Computed values

Ga2AlPTe3 (space group Cm, monoclinic) was studied in r2SCAN meta-GGA (remark: without LO-TO splitting), where its ω_max(Γ) equals 387 cm-1. Within PET-OMAD-S (machine-learned potential), TaNbN2 (space group Pmc2_1, orthorhombic) (remark: without LO-TO splitting) is found to have an ω_max(Γ) of 618 cm-1. AgBS2 (space group C2/c, monoclinic) (biaxially strained by -3% in the (001) plane, cell otherwise fixed) was studied in HSE06+D3, where its calculated direct band gap equals 2.845 eV, its E(ε) − E(0) equals 14.84 meV per atom and its direction-averaged in-plane stress σip (positive for tension) equals -4.175 GPa. Within DFT (PBEsol), MgMnPt2 (space group Pmmm, orthorhombic) (under an applied pressure of 4.5 GPa) is found to have a cell volume per atom of 14.4 Å³ per atom. Within r2SCAN meta-GGA, NaCa2SbO (space group P4/mmm, tetragonal) is found to have a mass per unit volume of 3.761 g/cm3, a mean nearest-neighbour (NN) spacing of 2.553 Å, a lattice parameter along the a axis of 4.783 Å, a c-axis length of 4.648 Å and an average Sb-site bond length (12 nearest neighbors) of 3.351 Å. Within DFT-LDA, Sr3BrCl5 (space group Amm2, orthorhombic) (remark: doubtful: it includes the strain energy of another functional's geometry) is found to have an enthalpy of formation of -2.64 eV/atom. Within DFT (PBEsol), LaRhP (space group I4_1md, tetragonal) (-1.6% [110] uniaxial strain) is found to have a cell volume per atom of 19.8 Å³ per atom. Within HSE06 hybrid DFT, AlAsSiO (space group P4/nmm, tetragonal) is found to have a cell volume per atom of 16.0 Å³ per atom. Ga5P3Sb2 (space group R3m, rhombohedral) (+1% isotropic strain within the (11-20) plane) was studied in HISS, where its calculated direct band gap equals 0.504 eV, its E(ε) − E(0) equals 2.658 meV per atom and its direction-averaged in-plane stress σip (positive for tension) equals 1.788 GPa. AuAlI4 (space group I-4, tetragonal) was studied in PET-OMAD-S+D3(BJ) (machine-learned potential), where its incompressibility equals 18 GPa. Within PET-OMat-S (machine-learned potential), Ti2Nb4Ni5Ru (space group I4mm) is found to have a GH of 45.47 GPa, a VRH Young's modulus of 125.7 GPa, a maximum phonon frequency at Γ (simulation cell) of 321.2 cm-1, a Poisson's ratio (Voigt–Reuss–Hill average) of 0.382, a polycrystalline P-wave velocity of 5.359 km/s and a polycrystalline shear wave velocity of 2.341 km/s. Ba2SrB2O6 (space group C2/m, monoclinic) was studied in r²SCANh, where its calculated direct band gap equals 5.076 eV.